amorphous In2O3-HfO2 (molar ratio 60:40) by r²SCAN+rVV10 (remark: a learned potential made the glass) -> average BEC of Hf 4.90 e, average BEC of In 3.31 e, average BEC of O -2.28 e